Computed values

CH3CH(CH3)NCH2 adsorbed on Ni/Si-terminated NiSi(010) (axes b < a < c) by detailed balance with unit sticking on optB88-vdW//rev-vdW-DF2 (remark: the same calculation in rev-vdW-DF2 missed its lab check on binding energies) -> log10 of the desorption rate constant in s⁻¹ (200 °C) -7.8, log10 of the desorption rate constant in s⁻¹ (300 °C) -3.3, log10 of the desorption rate constant in s⁻¹ (400 °C) -0.2
AlBr3 on Mo(111) by detailed balance with unit sticking on r2SCAN+rVV10//rev-vdW-DF2 (remark: the same calculation in rev-vdW-DF2 missed its lab check on binding energies; some starts fell apart, so it may be short-lived) -> log10 of the desorption rate constant in s⁻¹ (200 °C) -31.6, log10 of the desorption rate constant in s⁻¹ (300 °C) -23.2, log10 of the desorption rate constant in s⁻¹ (400 °C) -17.3
HBr adsorbed on Al/Sc-terminated Al3Sc(111) by detailed balance with unit sticking on optB88-vdW//rev-vdW-DF2 (remark: the same calculation in rev-vdW-DF2 missed its lab check on binding energies; some starts fell apart, so it may be short-lived) -> log10 of the desorption rate constant in s⁻¹ (200 °C) 10.0, log10 of the desorption rate constant in s⁻¹ (300 °C) 10.7, log10 of the desorption rate constant in s⁻¹ (400 °C) 11.1
CH3(ads) on RhAl(110) with Al/Rh termination by detailed balance with unit sticking on r2SCAN+rVV10//rev-vdW-DF2 (remark: the same calculation in rev-vdW-DF2 missed its lab check on binding energies) -> log10 of the desorption rate constant in s⁻¹ (200 °C) -3.0, log10 of the desorption rate constant in s⁻¹ (300 °C) 0.4, log10 of the desorption rate constant in s⁻¹ (400 °C) 2.7
BHCl2 on Ni(111) by detailed balance with unit sticking on rev-vdW-DF2 (remark: this method missed its lab check on binding energies) -> log10 of the desorption rate constant in s⁻¹ (200 °C) 1.1, log10 of the desorption rate constant in s⁻¹ (300 °C) 3.8, log10 of the desorption rate constant in s⁻¹ (400 °C) 5.7
Al(CH3)2Cp adsorbed on Al/Ni-terminated NiAl(110) by detailed balance with unit sticking on rev-vdW-DF2 (remark: this method missed its lab check on binding energies) -> log10 of the desorption rate constant in s⁻¹ (200 °C) 6.0, log10 of the desorption rate constant in s⁻¹ (300 °C) 8.3, log10 of the desorption rate constant in s⁻¹ (400 °C) 9.8
atomic Cl adsorbed on Si-terminated CoSi2(111) by detailed balance with unit sticking on r2SCAN+rVV10//rev-vdW-DF2 (remark: the same calculation in rev-vdW-DF2 missed its lab check on binding energies) -> log10 of the desorption rate constant in s⁻¹ (200 °C) -21.1, log10 of the desorption rate constant in s⁻¹ (300 °C) -14.9, log10 of the desorption rate constant in s⁻¹ (400 °C) -10.6
CH2CCH2 on Pt(111) by detailed balance with unit sticking on rev-vdW-DF2 (remark: this method missed its lab check on binding energies) -> log10 of the desorption rate constant in s⁻¹ (200 °C) -6.9, log10 of the desorption rate constant in s⁻¹ (300 °C) -2.6, log10 of the desorption rate constant in s⁻¹ (400 °C) 0.4
Al(Me-amd)(C2H5)2 adsorbed on Al-terminated θ-CuAl2(001), Me-amd: N,N'-dimethylacetamidinate by detailed balance with unit sticking on r2SCAN+rVV10//rev-vdW-DF2 (remark: the same calculation in rev-vdW-DF2 missed its lab check on binding energies) -> log10 of the desorption rate constant in s⁻¹ (200 °C) 1.1, log10 of the desorption rate constant in s⁻¹ (300 °C) 4.8, log10 of the desorption rate constant in s⁻¹ (400 °C) 7.3
Al(CH3)2Cl on Ru(0001) by detailed balance with unit sticking on r2SCAN+rVV10//rev-vdW-DF2 (remark: the same calculation in rev-vdW-DF2 missed its lab check on binding energies; some starts fell apart, so it may be short-lived) -> log10 of the desorption rate constant in s⁻¹ (200 °C) -6.3, log10 of the desorption rate constant in s⁻¹ (300 °C) -2.1, log10 of the desorption rate constant in s⁻¹ (400 °C) 0.9
NO(ads) on IrAl(110) with Al/Ir termination by detailed balance with unit sticking on rev-vdW-DF2 (remark: this method missed its lab check on binding energies) -> log10 of the desorption rate constant in s⁻¹ (200 °C) -4.4, log10 of the desorption rate constant in s⁻¹ (300 °C) -0.9, log10 of the desorption rate constant in s⁻¹ (400 °C) 1.6
SiBr3N(CH3)2 adsorbed on the (10-12) facet of TaSi2 with Si as the terminating layer by detailed balance with unit sticking on r2SCAN+rVV10//rev-vdW-DF2 (remark: the same calculation in rev-vdW-DF2 missed its lab check on binding energies) -> log10 of the desorption rate constant in s⁻¹ (200 °C) 10.4, log10 of the desorption rate constant in s⁻¹ (300 °C) 11.8, log10 of the desorption rate constant in s⁻¹ (400 °C) 12.7
EtCpH adsorbed on Ru/Si-terminated CsCl-type RuSi(110), EtCpH: 1-ethylcyclopentadiene by detailed balance with unit sticking on optB88-vdW//rev-vdW-DF2 (remark: the same calculation in rev-vdW-DF2 missed its lab check on binding energies) -> log10 of the desorption rate constant in s⁻¹ (200 °C) 5.2, log10 of the desorption rate constant in s⁻¹ (300 °C) 7.6, log10 of the desorption rate constant in s⁻¹ (400 °C) 9.2
TiI3 on (131)-oriented C54 TiSi2 with a mixed Si/Ti terminating layer (crystal axes chosen so that a < b < c) by detailed balance with unit sticking on RPBE//rev-vdW-DF2 (remark: the same calculation in rev-vdW-DF2 missed its lab check on binding energies) -> log10 of the desorption rate constant in s⁻¹ (200 °C) -12.1, log10 of the desorption rate constant in s⁻¹ (300 °C) -6.8, log10 of the desorption rate constant in s⁻¹ (400 °C) -3.1
SiH3Cl on δ-Ni2Si(100), Ni-terminated, in the b < a < c axis setting by detailed balance with unit sticking on rev-vdW-DF2 (remark: this method missed its lab check on binding energies) -> log10 of the desorption rate constant in s⁻¹ (200 °C) -2.5, log10 of the desorption rate constant in s⁻¹ (300 °C) 0.9, log10 of the desorption rate constant in s⁻¹ (400 °C) 3.2
C2H4 adsorbed on Si-terminated TiSi(210) (axes b < c < a) by detailed balance with unit sticking on r2SCAN+rVV10//rev-vdW-DF2 (remark: the same calculation in rev-vdW-DF2 missed its lab check on binding energies) -> log10 of the desorption rate constant in s⁻¹ (200 °C) 7.8, log10 of the desorption rate constant in s⁻¹ (300 °C) 9.3, log10 of the desorption rate constant in s⁻¹ (400 °C) 10.4
Co(CO)4 on Co(0001) by detailed balance with unit sticking on r2SCAN+rVV10//rev-vdW-DF2 (remark: the same calculation in rev-vdW-DF2 missed its lab check on binding energies; a ligand is bound by another atom than usual; its magnetic state may differ from rev-vdW-DF2's) -> log10 of the desorption rate constant in s⁻¹ (200 °C) -17.2, log10 of the desorption rate constant in s⁻¹ (300 °C) -10.7, log10 of the desorption rate constant in s⁻¹ (400 °C) -6.2
cyclo[CH2CH2CH2CH2CH2CH2]* on N/Ti-terminated TiN(100) by detailed balance with unit sticking on optB88-vdW//rev-vdW-DF2 (remark: the same calculation in rev-vdW-DF2 missed its lab check on binding energies) -> log10 of the desorption rate constant in s⁻¹ (200 °C) 9.1, log10 of the desorption rate constant in s⁻¹ (300 °C) 10.1, log10 of the desorption rate constant in s⁻¹ (400 °C) 10.7
CH3CH2CH2CH3 adsorbed on Al-terminated γ-TiAl(110) by detailed balance with unit sticking on rev-vdW-DF2 (remark: this method missed its lab check on binding energies) -> log10 of the desorption rate constant in s⁻¹ (200 °C) 12.2, log10 of the desorption rate constant in s⁻¹ (300 °C) 12.7, log10 of the desorption rate constant in s⁻¹ (400 °C) 13.0
SiI3N(C(CH3)(NCH(CH3)2))(CH(CH3)2) on the Co/Si-terminated CoSi(100) surface by detailed balance with unit sticking on rev-vdW-DF2 (remark: this method missed its lab check on binding energies; an adsorbate has partly split; a lower, chelated state may have been missed) -> log10 of the desorption rate constant in s⁻¹ (200 °C) -7.5, log10 of the desorption rate constant in s⁻¹ (300 °C) -2.9, log10 of the desorption rate constant in s⁻¹ (400 °C) 0.3
adsorbed CH2CHCCH on the Si-terminated (011) facet of PtSi (axes chosen so that b < a < c) by detailed balance with unit sticking on rev-vdW-DF2 (remark: this method missed its lab check on binding energies) -> log10 of the desorption rate constant in s⁻¹ (200 °C) -11.1, log10 of the desorption rate constant in s⁻¹ (300 °C) -5.9, log10 of the desorption rate constant in s⁻¹ (400 °C) -2.3
CpH adsorbed on Si-terminated hexagonal MoSi2(10-11) by detailed balance with unit sticking on optB88-vdW//rev-vdW-DF2 (remark: the same calculation in rev-vdW-DF2 missed its lab check on binding energies) -> log10 of the desorption rate constant in s⁻¹ (200 °C) 4.5, log10 of the desorption rate constant in s⁻¹ (300 °C) 6.8, log10 of the desorption rate constant in s⁻¹ (400 °C) 8.4
HCl adsorbed on Cu(111) by detailed balance with unit sticking on optB88-vdW//rev-vdW-DF2 (remark: the same calculation in rev-vdW-DF2 missed its lab check on binding energies) -> log10 of the desorption rate constant in s⁻¹ (200 °C) 11.3, log10 of the desorption rate constant in s⁻¹ (300 °C) 11.6, log10 of the desorption rate constant in s⁻¹ (400 °C) 11.8
SiCl2 adsorbed on Si-terminated ZrSi2(021) (axes c < a < b) by detailed balance with unit sticking on rev-vdW-DF2 (remark: this method missed its lab check on binding energies) -> log10 of the desorption rate constant in s⁻¹ (200 °C) -7.0, log10 of the desorption rate constant in s⁻¹ (300 °C) -2.9, log10 of the desorption rate constant in s⁻¹ (400 °C) 0.0
AlBrCl2 adsorbed on the (110) facet of Al3Ti with Al as the terminating layer by detailed balance with unit sticking on optB88-vdW//rev-vdW-DF2 (remark: the same calculation in rev-vdW-DF2 missed its lab check on binding energies) -> log10 of the desorption rate constant in s⁻¹ (200 °C) -4.5, log10 of the desorption rate constant in s⁻¹ (300 °C) -0.8, log10 of the desorption rate constant in s⁻¹ (400 °C) 1.8
HN(CH3)2 adsorbed on the (110) facet of Mo5Si3 with Si as the terminating layer by detailed balance with unit sticking on optB88-vdW//rev-vdW-DF2 (remark: the same calculation in rev-vdW-DF2 missed its lab check on binding energies) -> log10 of the desorption rate constant in s⁻¹ (200 °C) 6.1, log10 of the desorption rate constant in s⁻¹ (300 °C) 8.0, log10 of the desorption rate constant in s⁻¹ (400 °C) 9.3
SiO adsorbed on Ir(111) by detailed balance with unit sticking on optB88-vdW//rev-vdW-DF2 (remark: the same calculation in rev-vdW-DF2 missed its lab check on binding energies) -> log10 of the desorption rate constant in s⁻¹ (200 °C) -13.7, log10 of the desorption rate constant in s⁻¹ (300 °C) -8.5, log10 of the desorption rate constant in s⁻¹ (400 °C) -4.9
AlClI2(ads) on CoAl(110) with Al/Co termination by detailed balance with unit sticking on RPBE//rev-vdW-DF2 (remark: the same calculation in rev-vdW-DF2 missed its lab check on binding energies; an adsorbate has partly split; some starts fell apart, so it may be short-lived) -> log10 of the desorption rate constant in s⁻¹ (200 °C) -4.1, log10 of the desorption rate constant in s⁻¹ (300 °C) -0.4, log10 of the desorption rate constant in s⁻¹ (400 °C) 2.2
CH3NH2 adsorbed on Al-terminated RuAl(100) by detailed balance with unit sticking on optB88-vdW//rev-vdW-DF2 (remark: the same calculation in rev-vdW-DF2 missed its lab check on binding energies; the program warned about an electronic state) -> log10 of the desorption rate constant in s⁻¹ (200 °C) 5.4, log10 of the desorption rate constant in s⁻¹ (300 °C) 7.3, log10 of the desorption rate constant in s⁻¹ (400 °C) 8.6
TaI5 adsorbed on the (110) facet of Al3Ta with Al as the terminating layer by detailed balance with unit sticking on optB88-vdW//rev-vdW-DF2 (remark: the same calculation in rev-vdW-DF2 missed its lab check on binding energies; some starts fell apart, so it may be short-lived) -> log10 of the desorption rate constant in s⁻¹ (200 °C) -9.8, log10 of the desorption rate constant in s⁻¹ (300 °C) -5.0, log10 of the desorption rate constant in s⁻¹ (400 °C) -1.7
W(C6H6)2 adsorbed on W(110) by detailed balance with unit sticking on r2SCAN+rVV10//rev-vdW-DF2 (remark: the same calculation in rev-vdW-DF2 missed its lab check on binding energies) -> log10 of the desorption rate constant in s⁻¹ (200 °C) -8.1, log10 of the desorption rate constant in s⁻¹ (300 °C) -3.9, log10 of the desorption rate constant in s⁻¹ (400 °C) -1.0
atomic I adsorbed on N-terminated ε-TaN(10-11) by detailed balance with unit sticking on rev-vdW-DF2 (remark: this method missed its lab check on binding energies) -> log10 of the desorption rate constant in s⁻¹ (200 °C) -26.1, log10 of the desorption rate constant in s⁻¹ (300 °C) -19.1, log10 of the desorption rate constant in s⁻¹ (400 °C) -14.2